Y$_{4}$ThAs$_{5}$ in Immm by DFT-r2SCAN => plasma energy in r2SCAN 3.34 eV, resistivity at 300 K of a square wire 8 nm wide in r2SCAN 44.2 μΩ cm, phonon-limited resistivity at 77 K by Ziman's formula in r2SCAN 2.99 μΩ cm, Drude lifetime of the electrons at 300 K in r2SCAN 20.9 fs, rise of the phonon-limited resistivity with temperature at 300 K in r2SCAN 0.365 % per K, ratio of the highest to the lowest resistivity by direction in r2SCAN 1.02
BaV$_{13}$O$_{18}$ in P$\bar{1}$ by Meep, on r²SCAN+U with the gap of HSE06 => wire-grid extinction ratio at 193 nm 12.5 dB, wire-grid transmittance at 193 nm 48 %
TiNbB2 in Amm2 by DFT-PBEsol => logarithmic mean energy of the phonons that couple 39.4 meV, product of λ and the phonons' mean square energy 684 meV²
TlY$_{3}$O$_{6}$ in R$\bar{3}$ by Boltzmann equation in r²SCAN => share of the lattice thermal conductivity that is tunnelling between modes at 300 K by the Boltzmann equation in r2SCAN 7.05 %, ratio of the best direction's lattice thermal conductivity to the worst's at 300 K by the Boltzmann equation in r2SCAN 1.09, lattice thermal conductivity in its worst direction at 300 K by the Boltzmann equation in r2SCAN 6.65 W/(m K), mean width of the phonons, as a share of their frequency, at 300 K by the Boltzmann equation in r2SCAN 1.87 %, mean lattice thermal conductivity at 300 K by the Boltzmann equation in r2SCAN 7.06 W/(m K), mean lattice thermal conductivity in r2SCAN at 300 K in grains of 20 nm 2.53 W/(m K)
La$_{3}$Ga$_{5}$GeO$_{14}$ in P3 by DFT-r2SCAN => shear modulus 50 GPa, Young's modulus 135 GPa
Ba2Mg(BO3)2 in R-3m, gap: HSE06, wavelength: 420, thickness: 500 by DFT-r2SCAN => theoretical Kane energy of the transition across the least direct gap 0.00 eV
ZnSb$_{2}$F$_{8}$ in C2/m by the Bethe-Salpeter equation for an X-ray absorption spectrum (on r²SCAN's bands) (remark: at one of F's 3 sites) => cross-section at the first peak of the F K edge by the Bethe-Salpeter equation 1.65 Mb
Cu$_{2}$CdSiTeS$_{3}$ in Cm by DFT-HSE06 => net moment 0.00 μB per atom